DFT results

With HSE06, we obtain for the neutral hydrogen interstitial (H_i) in Hf4NbC2N3 in I4mm (50-atom supercell, referenced to the pure elements) (remark: doubtful: it includes the strain energy of another functional's geometry) a formation energy of 1.4 eV.
Calculations on a neutral native nitrogen interstitial (N_i) in ordered Hf0.125Ti0.875N in Cmmm (32-atom supercell, referenced to the pure elements) with HSE06 (remark: doubtful: it includes the strain energy of another functional's geometry) yield a formation energy of 3.6 eV.
With r²SCAN, we obtain for a neutral niobium vacancy (V_Nb) in TiTa2NbMo4 in R-3m (32-atom supercell, referenced to the pure elements) a formation energy of 4.3 eV.
Calculations on a neutral fluorine vacancy (V_F) in Pb2Ti4O9F2 in C2/m (34-atom supercell, referenced to the pure elements) with GGA-PBEsol yield a formation energy of 4.7 eV.